Calculated properties

formula  case  theory  remark  energy required to push the molecule through the adsorbed layer, relative to the gas [eV]
Ru(CO)4 adsorbed on the CO-precovered Al-terminated RuAl(100) surface (7.4 CO/nm²)  slab area 1.07 × 10⁻¹⁴ cm² per cell  r2SCAN+rVV10//rev-vdW-DF2  a rough estimate, and no saddle  0.14